Crystal  System  Functional  Remark  Quadrupole coupling C_Q of ⁶⁷Zn [MHz]
a-InGaZnO4 (low density, 5.53 g/cc)  Zn atom (bonded to 4 O at 1.93 to 2.09 Å), no defects, quench #5  r2SCAN with semicore states  such values missed their lab check; a learned potential made the glass  17.2